Simulation summary

HSE06 on r²SCAN geometries run on non-crystalline In–Ga–Zn oxide with [In]:[Ga]:[Zn] = 1:3:2, Ga atom (neighbours O at 1.85, 1.86, 1.91 and 1.94 Å; H at 1.95 Å; nearest metal In at 2.99 Å; 1.92 Å from the defect) at an O vacancy holding one H (charge 0; as H on metal; the missing O was bonded to 2 Ga and 1 Zn; nearest metals Ga at 1.9 Å, Zn at 1.9 Å, Ga at 2.5 Å, Ga at 3.2 Å and In at 3.4 Å) (remark: not checked against measurements; a learned potential made the glass; this method's Ga and In couplings were 30 to 70% too small in two measured radicals; the isotropic part lacks core polarization; this form is never the stable one in HSE06) finished: isotropic hyperfine coupling a_iso of gallium-69 = 70.9 MHz, ⁶⁹Ga hyperfine tensor eigenvalue closest to zero = 66.9 MHz, intermediate-magnitude ⁶⁹Ga A-tensor principal component = 67.0 MHz, ⁶⁹Ga HFC tensor principal value of greatest magnitude = 78.8 MHz
DD-r²SCAN run on monoclinic ZrO₂, Te at the O position (Te_O), ground-state structure at each charge state q (remark: the supercell may bias an open shell's anisotropy; not checked against measurements) finished: min eig(P_ij), elastic dipole tensor, q = -1, E_F − E_VBM = 0 (positive for expansion) = 8.7 eV, P_2 (principal elastic dipole components ordered P_1 ≤ P_2 ≤ P_3, positive = expansive), q = -1, E_F = E_VBM = 20.5 eV, maximum eigenvalue of the elastic dipole tensor P_ij for q = -1 and E_F = E_VBM (positive = expansive) = 39.2 eV
a collision-limit estimate on ωB97M(2)//PBE0-D3(BJ) with Lindemann falloff run on gas-phase reaction Al(CH2CHCH2)(N(CH3)2)2 → Al(N(CH3)2)2 + CH2CHCH2 (remark: not checked against measurements) finished: log10 of the upper-bound first-order rate constant (s⁻¹) at 300 °C under 100 Pa of N₂ = -7.3
transition-state theory on ωB97M-V//r²SCAN+rVV10 run on amorphous HfO2 with 6.7 OH per nm², reaction O-H* + Hf(NMe2)4 → O-Hf(NMe2)3* + HNMe2 (Hf(NMe2)4 = tetrakis(dimethylamido)hafnium) at a full inhibitor layer of CF3COOH (bound by CF3COOH + OH* → C2O2F3* + H2O; 4.2 per nm²), less one molecule per cell,, 1.19 nm² cell, gas at 10 Pa (remark: not checked against measurements; from a constrained structure, not a true saddle; one patch of a glass that a learned potential made; with estimated vibrations) finished: Arrhenius activation energy referenced to the adsorbed state at 250 °C = 0.45 eV, log10(k/s⁻¹) from the adsorbed state at 250 °C = 5.6, log10(k_rev/s⁻¹) at 250 °C = 9.3, log10 of the reaction probability at 250 °C = -4.8
r²SCAN+rVV10 run on bare cubic TaN(100), distorted, C atom (in C3H9Si; bonded to 3 H and Si; C-Si 1.92 Å) of reacted SiMe3Cl (split into C3H9Si (on Ta) and Cl (on Ta)), coverage 0.65 per nm² (remark: the thin slab distorts; the surface is metastable, as it has a lower form; other products may be lower) finished: d_min(C–H) = 1.09 Å, longest C–H bond length = 1.11 Å, height relative to the topmost heavy atom of the surface before adsorption = 2.2 Å
r²SCAN-D4//ωB97X-D3(BJ) run on cleavage of the RhBr₂–O bond in gas-phase RhOBr₂ (remark: not checked against measurements) finished: energy required to break the bond at T = 0 K = 4.13 eV
RPBE ΔSCF on r²SCAN+rVV10 geometries run on (111) surface of iridium with 25% of its fcc hollows occupied by oxygen in a 2×2 superstructure, surface O atom (bonded to H, and to Si of the adsorbate; 2.1 Å above the adsorbate-free surface's top heavy atom) beside reacted SiH3 (split into Si (on Ir and O), OH (with O from the slab, with no bond to the surface) and 2 × H (on Ir)), at a coverage of 0.98/nm² (remark: its lab check passed, but had no case like this; other products may be lower) finished: O 1s XPS peak position on a Fermi-referenced binding-energy scale calibrated with one measured line = 532.49 eV
harmonic transition-state theory on RPBE//rev-vdW-DF2 run on conversion of adsorbed NH₂ and adsorbed oxygen into adsorbed NH and adsorbed OH on Al/Sc-terminated Al₃Sc(111) finished: lg(k_f/s⁻¹) at 200 °C, site-normalised, unit coverages = 2.7, lg(k_f/s⁻¹) at 300 °C, site-normalised, unit coverages = 4.5, lg(k_f/s⁻¹) at 400 °C, site-normalised, unit coverages = 5.8, lg(k_rev/s⁻¹) at 300 °C, site-normalised, unit coverages = 9.1
r²SCAN+rVV10//rev-vdW-DF2 run on Si₂Cl₆* on Si-terminated PtSi(011) (setting with b < a < c) (remark: the same calculation in rev-vdW-DF2 missed its lab check on binding energies) finished: harmonic Gibbs free energy of adsorption at 10 Pa and 200 °C = 0.73 eV, harmonic Gibbs free energy of adsorption at 10 Pa and 300 °C = 0.99 eV, harmonic Gibbs free energy of adsorption at 10 Pa and 400 °C = 1.24 eV
HSE06 + Boltzmann transport with a constant relaxation time run on InNa₂ in C222₁, r2SCAN-optimized geometry with lattice parameters a < c < b (remark: the same calculation in r2SCAN missed its lab check on Hall coefficients for a constant mean free path; its Fermi surface is small, so slight doping could change this greatly) finished: ordinary low-field Hall coefficient R_H for B ∥ a at 295 K (negative for electrons) = -225 ×10⁻¹⁰ m³/C, weak-field ordinary Hall coefficient at 295 K with the magnetic field along the b axis = -393 ×10⁻¹⁰ m³/C, ordinary weak-field Hall coefficient at 295 K with the field along the c axis (negative for electron-like carriers) = -574 ×10⁻¹⁰ m³/C, ordinary Hall coefficient R_0 in the weak-field limit at 295 K, averaged over directions (negative for electron-like carriers) = -398 ×10⁻¹⁰ m³/C
ωB97M-V/SMD//B3LYP-D4 run on Si–N bond cleavage by F⁻ in the silicon nitride cluster model Si(OH)₂F-NHSiH₃ in aqueous solution, 3 added explicit waters, c(etchant) = 1 mol/L, along the associative path (remark: this method missed its lab check) finished: complexation free energy at 25 °C (reactant complex minus separated reactants) = 13.5 kJ mol⁻¹, activation free energy from the separated reactants to the first transition state (Si–F bond formation) at 25 °C = 20.7 kJ mol⁻¹, relative Gibbs energy of intermediate 1 (adduct, 25 °C, separated reactants = 0) = -1.3 kJ mol⁻¹, Gibbs energy ΔG of transition state 2 (transfer of hydrogen) relative to the infinitely separated reactants at 25 °C = 58.1 kJ mol⁻¹, G(INT2, adduct) − G(separated reactants) at 25 °C = 49.8 kJ mol⁻¹, G(INT3, adduct) − G(separated reactants) at 25 °C = 29.5 kJ mol⁻¹
r²SCAN+rVV10 run on w-Al₀.₇₅Sc₀.₂₅N:Ga with Ga at 33.3% of cation sites, σ = 0, monodomain, single SQS configuration, Al₂₀Ga₁₆Sc₁₂N₄₈ (remark: this method missed its lab check) finished: piezoelectric charge constant d33 = 11.1 pm/V, piezoelectric charge constant d31 = -4.3 pm/V, piezoelectric charge constant d15 = -3.0 pm/V, piezoelectric strain coefficient d33,f of a laterally clamped film, along c = 6.95 pm/V